Simulation summary

Within PBEsol, interstitial H in a stack of monoclinic HfO2(001) between TiN(111) electrodes (0.9 Å from the electrode's outer plane at interface 1, 6.3×10¹³ per cm²) (remark: one site in one model; the oxide holds a little charge at the Fermi level; only its sign was checked against measurements) is found to have a change in electron barrier height, ΔΦB,n (positive = higher EWF) of -0.01 eV. Within PBEsol, O on N's site in a stack of monoclinic ZrO2(010) between TiN(001) electrodes with 5.5 more O per nm² (in the electrode's outer plane at interface 1, at a site bonded to 5 Ti, 9.2×10¹³ per cm²) (remark: one site in one model; only its sign was checked against measurements) is found to have a change in electron barrier height, ΔΦB,n (positive = higher EWF) of -0.01 eV.